DFT results

MoOCl4 adsorbed on bare Mo(110), coverage 0.89 per nm², reacted: split into MoOCl (on Mo) and 3 × Cl (on Mo), 3 Mo-Cl bonds opened
functional: rev-vdW-DF2
shortest bond from adsorbate Mo to surface Mo: 2.39 Å

Mo((CH3)3CN) adsorbed on Mo/N-terminated β-Mo2N(001)
functional: rev-vdW-DF2
remark: the program warned about an electronic state
shortest molybdenum-molybdenum bond from adsorbate to surface: 2.60 Å
nearest-neighbour N_ads–Mo_surf distance: 2.04 Å
C–C bond length in the adsorbate: 1.54 Å
intra-adsorbate Mo–N bond length: 1.89 Å
intra-adsorbate C–N bond length: 1.46 Å

MoOCl4 adsorbed on Si-terminated tetragonal MoSi2(112) precovered with 19.4 Mo per nm², 1.24 nm² cell
functional: rev-vdW-DF2
remark: the surface itself rearranges; the layer rearranges into a lower form than its reference; an adsorbed state may be short-lived; it may split as it lands
shortest molybdenum-molybdenum bond from adsorbate to surface: 2.69 Å
nearest-neighbour Cl_ads–Mo_surf distance: 2.38 Å
nearest-neighbour O_ads–Mo_surf distance: 1.98 Å
maximum Mo-Cl bond length within the adsorbate: 2.80 Å
intra-adsorbate Mo–O bond length: 2.02 Å